- uncoated rutile-phase GeO2(110), ordered monolayer of the alcohol C10H5F17O (R-OH → RO* + H*, R = 1H,1H,2H,2H-perfluorodecyl, H* on a surface anion), surface density 2.8 molecules per nm², 1 in each cell: optB88-vdW on rev-vdW-DF2 geometries (remark: this kind of calculation missed its lab check; sensitive to the slab's thickness; such changes were mostly too negative) change in work function on coating (the step in the vacuum level, with no band bending) -0.09 eV
- clean RuAl(110) surface, ordered monolayer of the carboxylic acid C13H26O2 (R-COOH → RCOO* + ½ H2, R = dodecyl), surface density 5.32 molecules per nm², 2 in each cell: rev-vdW-DF2 (remark: this kind of calculation missed its lab check; r2SCAN+rVV10's magnetism here may be an artefact; such changes were mostly too negative) change in work function on coating -1.43 eV
- bare Ir(111) substrate, ordered monolayer of the phosphonic acid C6H2F5O3P (R-PO(OH)2 → RPO3H* + ½ H2, R = pentafluorophenyl), surface density 2.62 molecules per nm², 1 in each cell: BEEF-vdW on rev-vdW-DF2 geometries (remark: this kind of calculation missed its lab check; such changes were mostly too negative) change in work function on coating -0.50 eV
- bare Al(111) substrate, ordered monolayer of the phosphonic acid C12H27O3P (R-PO(OH)2 → RPO3H* + ½ H2, R = dodecyl), surface density 3.63 molecules per nm², 1 in each cell: r2SCAN+rVV10 on rev-vdW-DF2 geometries (remark: this kind of calculation missed its lab check; such changes were mostly too negative; a thicker slab binds a little more weakly) change in work function on coating -1.80 eV
- clean wz-ZnO(10-10) surface, ordered monolayer of the carboxylic acid C5H10O2 (R-COOH → RCOO* + H*, R = butyl, H* on a surface anion), surface density 4.47 molecules per nm², 3 in each cell: r2SCAN+rVV10 on rev-vdW-DF2 geometries (remark: this kind of calculation missed its lab check; such changes were mostly too negative) change in work function on coating (the step in the vacuum level, with no band bending) -0.54 eV
- bare Nb(110) substrate, ordered monolayer of the carboxylic acid C7H6O2 (R-COOH → RCOO* + ½ H2, R = phenyl), surface density 4.34 molecules per nm², 2 in each cell: rev-vdW-DF2 (remark: this kind of calculation missed its lab check; such changes were mostly too negative; a carboxylate has bent over, and binds through its carbon too) change in work function on coating -1.18 eV
- clean MgO(100) surface, ordered monolayer of the sulfonic acid C10H5F17O3S (R-SO3H → RSO3* + H*, R = 1H,1H,2H,2H-perfluorodecyl, H* on a surface anion), surface density 3.79 molecules per nm², 2 in each cell: rev-vdW-DF2 (remark: this kind of calculation missed its lab check; such changes were mostly too negative) change in work function on coating (the step in the vacuum level, with no band bending) 2.43 eV
- bare Rh(111) substrate, ordered monolayer of the thiol C11H25NS (R-SH → RS* + ½ H2, R = 11-aminoundecyl), surface density 4.02 molecules per nm², 1 in each cell: optB88-vdW on rev-vdW-DF2 geometries (remark: this kind of calculation missed its lab check; such changes were mostly too negative; noisy by about 0.05 eV) change in work function on coating -2.51 eV
- uncoated rutile-phase SnO2(110), ordered monolayer of the amine C8H19N (R-NH2 → RNH2*, R = octyl), surface density 3.11 molecules per nm², 2 in each cell: r2SCAN+rVV10 on rev-vdW-DF2 geometries (remark: this kind of calculation missed its lab check; sensitive to the slab's thickness; such changes were mostly too negative) change in work function on coating (the step in the vacuum level, with no band bending) -2.51 eV
- bare Ti(0001), ordered monolayer of the phosphonic acid C10H6F17O3P (R-PO(OH)2 → RPO3H* + ½ H2, R = 1H,1H,2H,2H-perfluorodecyl), 2.69 molecules per nm², 1 per cell: rev-vdW-DF2 (remark: this kind of calculation missed its lab check; r2SCAN+rVV10's magnetism here may be an artefact; such changes were mostly too negative; a packing that reacted further is lower, so the layer may not last; without spin, though the layer may be magnetic) change in work function on coating -0.92 eV
- bare Pt(111) substrate, ordered monolayer of the carboxylic acid C8H8O2 (R-COOH → RCOO* + ½ H2, R = benzyl), surface density 5 molecules per nm², 2 in each cell: optB88-vdW on rev-vdW-DF2 geometries (remark: this kind of calculation missed its lab check; such changes were mostly too negative; noisy by about 0.05 eV) change in work function on coating -1.90 eV
- bare AlN(10-10), ordered monolayer of the carboxylic acid C12H25NO2 (R-COOH → RCOO* + H*, R = 11-aminoundecyl, H* on a surface anion), 2.59 molecules per nm², 2 per cell: optB88-vdW on rev-vdW-DF2 geometries (remark: this kind of calculation missed its lab check; such changes were mostly too negative) change in work function on coating (the step in the vacuum level, with no band bending) -1.42 eV